Task: estimate the B2GP-PLYP-D3(BJ)//ωB97X-D3(BJ) result for the gas-phase dissociative electron attachment e⁻ + TaOI2 → TaI2 + O⁻ (remark: not checked against measurements; a ground state's spin is unsure).
Answer: thermochemical reaction threshold ΔE(0 K) 6.96 eV

Task: estimate the PBE0-D3(BJ)//ωB97X-D3(BJ) result for the gas-phase dissociative ionization e⁻ + Ir(O)H → IrH + O⁺ + 2 e⁻ (remark: not checked against measurements).
Answer: thermochemical reaction threshold ΔE(0 K) 18.44 eV

Q: What does ωB97M-V//ωB97X-D3(BJ) give for gas-phase negative ion formation via e⁻ + HfFCl3 → HfFCl2⁻ + Cl (remark: not checked against measurements)?
A: The thermochemical reaction threshold ΔE(0 K) is 3.92 eV.

Q: What does ωB97M-V//ωB97X-D3(BJ) give for the gas-phase dissociative electron attachment e⁻ + AsHMe → AsMe⁻ + H (remark: not checked against measurements)?
A: The thermochemical reaction threshold ΔE(0 K) is 2.17 eV.

Task: estimate the CCSD(T)//ωB97X-D3(BJ) result for the gas-phase dissociative ionization e⁻ + AlF3(SMe2) → AlF2(SMe2)⁺ + F + 2 e⁻ (remark: not checked against measurements).
Answer: thermochemical reaction threshold ΔE(0 K) 13.19 eV

Q: What does r2SCAN-D4//ωB97X-D3(BJ) give for the gas-phase dissociative electron attachment e⁻ + La(iPr-fmd) → La⁻ + iPr-fmd (iPr-fmd: N,N'-diisopropylformamidinato) (remark: not checked against measurements; a ground state's spin is unsure; an atom's spin-orbit lowering may be too small)?
A: The thermochemical reaction threshold ΔE(0 K) is 3.52 eV.

Task: estimate the PBE0-D3(BJ)//ωB97X-D3(BJ) result for the gas-phase dissociative ionization e⁻ + GaH2(NHMe) → GaH2 + NHMe⁺ (rearranged) + 2 e⁻ (remark: not checked against measurements).
Answer: thermochemical reaction threshold ΔE(0 K) 9.64 eV

Task: estimate the r2SCAN-D4//ωB97X-D3(BJ) result for the gas-phase dissociative electron attachment e⁻ + GeH2(NCMe) → GeH2⁻ + MeCN (NCMe: acetonitrile) (remark: not checked against measurements).
Answer: thermochemical reaction threshold ΔE(0 K) -0.47 eV

Task: estimate the B2GP-PLYP-D3(BJ)//ωB97X-D3(BJ) result for the gas-phase ion-pair formation e⁻ + WCp(CO)2 → WCp(CO)⁻ + CO⁺ + e⁻ (remark: not checked against measurements; a ground state's spin is unsure).
Answer: thermochemical reaction threshold ΔE(0 K) 15.31 eV

Q: What does PBE0-D3(BJ)//ωB97X-D3(BJ) give for gas-phase dissociative attachment (e + AsH2(NH2) → NH2⁻ + AsH2) (remark: not checked against measurements)?
A: The thermochemical reaction threshold ΔE(0 K) is 2.10 eV.

Task: estimate the r2SCAN-D4//ωB97X-D3(BJ) result for the gas-phase dissociative ionization e⁻ + Zr(iPr)(OMe)3 → Zr(iPr)(OMe)2⁺ (rearranged) + OCH3 + 2 e⁻ (remark: not checked against measurements).
Answer: thermochemical reaction threshold ΔE(0 K) 10.23 eV

Q: What does ωB97M-V//ωB97X-D3(BJ) give for the gas-phase ion-pair formation e⁻ + Cu(OH)(Me-amd) → Cu(OH)⁻ + Me-amd⁺ (rearranged) + e⁻ (Me-amd: N,N'-dimethylacetamidinato) (remark: not checked against measurements)?
A: The thermochemical reaction threshold ΔE(0 K) is 9.94 eV.

Q: What does B2GP-PLYP-D3(BJ)//ωB97X-D3(BJ) give for the gas-phase dissociative electron attachment e⁻ + Sn(NHMe)4 → Sn(NHMe)3⁻ + NHMe (remark: not checked against measurements)?
A: The thermochemical reaction threshold ΔE(0 K) is 0.72 eV.

Q: What does r2SCAN-D4//ωB97X-D3(BJ) give for the gas-phase dissociative ionization e⁻ + InMe(SiMe3) → InMe + SiMe3⁺ + 2 e⁻ (remark: not checked against measurements)?
A: The thermochemical reaction threshold ΔE(0 K) is 7.39 eV.

Q: What does PBE0-D3(BJ)//ωB97X-D3(BJ) give for the gas-phase dissociative electron attachment e⁻ + Pt(allyl)2 → Pt(allyl) + allyl⁻ (remark: not checked against measurements)?
A: The thermochemical reaction threshold ΔE(0 K) is 3.61 eV.

Q: What does PBE0-D3(BJ)//ωB97X-D3(BJ) give for the gas-phase dissociative ionization e⁻ + SnCl3(NHMe) → SnCl2(NHMe) + Cl⁺ + 2 e⁻ (remark: not checked against measurements)?
A: The thermochemical reaction threshold ΔE(0 K) is 16.40 eV.

Task: estimate the B2GP-PLYP-D3(BJ)//ωB97X-D3(BJ) result for the gas-phase dissociative electron attachment e⁻ + PCl2(NEtMe) → PCl2⁻ + NEtMe (remark: not checked against measurements).
Answer: thermochemical reaction threshold ΔE(0 K) 1.54 eV

Q: What does ωB97M-V//ωB97X-D3(BJ) give for the gas-phase dissociative electron attachment e⁻ + MeCH=NH → CH2CHNH⁻ + H (parent molecule: ethanimine) (remark: not checked against measurements)?
A: The thermochemical reaction threshold ΔE(0 K) is 2.73 eV.

Task: estimate the PBE0-D3(BJ)//ωB97X-D3(BJ) result for the polar dissociation of an isolated AlH2Cl molecule to AlH2⁺ and Cl⁻ by electron impact (remark: not checked against measurements).
Answer: thermochemical reaction threshold ΔE(0 K) 8.70 eV

Q: What does B2GP-PLYP-D3(BJ)//ωB97X-D3(BJ) give for the gas-phase dissociative electron attachment e⁻ + tBuCl → CH3CClCH3⁻ + CH3 (parent molecule: tert-butyl chloride) (remark: not checked against measurements)?
A: The thermochemical reaction threshold ΔE(0 K) is 3.13 eV.

Task: estimate the r2SCAN-D4//ωB97X-D3(BJ) result for the gas-phase dissociative electron attachment e⁻ + AlEtCl → AlCl⁻ + C2H5 (remark: not checked against measurements).
Answer: thermochemical reaction threshold ΔE(0 K) 1.02 eV

Q: What does ωB97M-V//ωB97X-D3(BJ) give for gas-phase dissociative attachment (e + BH2(CF3) → CF3⁻ + BH2) (remark: not checked against measurements)?
A: The thermochemical reaction threshold ΔE(0 K) is 2.66 eV.

Task: estimate the r2SCAN-D4//ωB97X-D3(BJ) result for the gas-phase dissociative electron attachment e⁻ + ZnMe(dmae) → ZnMe⁻ + dmae (dmae: 2-dimethylaminoethoxo) (remark: not checked against measurements).
Answer: thermochemical reaction threshold ΔE(0 K) 3.12 eV

Task: estimate the CCSD(T)//ωB97X-D3(BJ) result for the gas-phase dissociative electron attachment e⁻ + AlEt2Cl → AlEtCl⁻ + C2H5 (remark: not checked against measurements).
Answer: thermochemical reaction threshold ΔE(0 K) 1.67 eV